With ωB97M-V//ωB97X-D3(BJ), we obtain for gaseous GeCp2 (name: bis(cyclopentadienyl)germanium) a Ge 4p component of the MO hosting the attached electron after anion rearrangement of 88 %, a C 2p component of the MO hosting the attached electron after anion rearrangement of 10 % and a √⟨r²⟩ for the orbital holding the added electron in the rearranged anion of 2.1 Å.